CaCuSe2 [P4/mmm] by DFT-PBEsol -> incompressibility 54 GPa